Computed values

Compound & Symmetry & Theory & Bulk modulus B [GPa] & expt. \\
\hline
HfO2 & P42/nmc & DFT-PBEsol & 207 & HfO2 (PbCl2 type, Pnma): bulk modulus 340 GPa \\
NaLi2LaP2 & P-3m1 & PET-OMat-S+D3(BJ) (machine-learned potential) & 58 & - \\
ZnZr₂Mg₂ & #139 & DFT-PBEsol & 70 & - \\
In₃NiPt₂La₃ & #189 & PET-OMat-S (machine-learned potential) & 79 & - \\
WC-type ZrSe & - & DFT-PBEsol & 131 & - \\
Rh2PtIn & I4/mmm & DFT-PBEsol & 224 & - \\
SnAg₄Pd₂Mg₈Si & #12 & PET-OMAD-S (machine-learned potential) & 71 & - \\
Pt₃PdNb₄Ge₄ & #6 & DFT-PBEsol & 211 & - \\
Sn₂Rh₃CoSc₂ & #69 & hybrid DFT (HSE06) & 165 & - \\